DFT results

With r²SCAN molecular dynamics, we obtain for the recoil ejection of N from the surface of initially clean Mo(110) surface with N at a coverage of 10.7 × 10¹⁴ cm⁻² (single trajectory, N bonded to 3 Mo atoms of the slab and 0.33 Å lower than the highest atom, given 10.2 eV of kinetic energy along the outward normal, 0.84 nm² supercell, T = 0 K) a magnetic moment within the N's atomic spheres (at 4.63 fs) of 0.00 μB, a magnetic moment within the N's atomic spheres (at 9.69 fs) of 0.00 μB, a magnetic moment within the N's atomic spheres (at 14.42 fs) of 0.73 μB, a magnetic moment within the N's atomic spheres (at 20.76 fs) of 1.20 μB, a magnetic moment within the N's atomic spheres (at 27.67 fs) of 1.39 μB and a magnetic moment within the N's atomic spheres (at 36.48 fs) of 1.56 μB.